When HfO₂ in the antipolar Pbca structure with a cation-site Si doping level of 6.25% (εxx = εyy = -3% referred to the polar phase's (111) plane, this phase's own lowest-energy orientation, one SQS realization, Hf₃₀Si₂O₆₄) is calculated with r2SCAN meta-GGA (remark: not checked against measurements), the shortest edge of the pseudocubic cell is 4.953 Å, the middle edge of the pseudocubic cell is 5.008 Å and the longest edge of the pseudocubic cell is 5.168 Å.

We ran r2SCAN meta-GGA on t-ZrO₂ (space group P42/nmc) co-doped with 3.12% Gd and 3.12% Sc on cation sites plus 1.56% compensating V_O per O site (cell and ions relaxed to zero stress, single Zr₃₀GdScO₆₃ SQS cell) (remark: not checked against measurements) and found that its shortest edge of the pseudocubic cell is 5.103 Å, its middle edge of the pseudocubic cell is 5.104 Å and its longest edge of the pseudocubic cell is 5.213 Å.

We ran r²SCAN+rVV10 on antipolar orthorhombic Pbca HfO₂ with a zinc cation fraction of 9.38% and a compensating oxygen-vacancy concentration of 4.69% of O sites (cell and ions relaxed to zero stress, single Hf₂₉Zn₃O₆₁ SQS cell) (remark: not checked against measurements) and found that its shortest edge of the pseudocubic cell is 5.007 Å, its middle edge of the pseudocubic cell is 5.067 Å and its longest edge of the pseudocubic cell is 5.168 Å.

We ran r2SCAN meta-GGA on the monoclinic P21/c phase of Hf₀.₅Zr₀.₅O₂ with 1.56% uncompensated vacancies on the O sublattice (εxx = εyy = -2% referred to the polar phase's (001) plane, this phase's own lowest-energy orientation, one SQS realization, Hf₁₆Zr₁₆O₆₃) (remark: not checked against measurements) and found that its shortest edge of the pseudocubic cell is 4.951 Å, its middle edge of the pseudocubic cell is 5.158 Å and its longest edge of the pseudocubic cell is 5.371 Å.